First-principles data

* FrCl8 (#12): r2SCAN+rVV10 energy of formation -0.6 eV/atom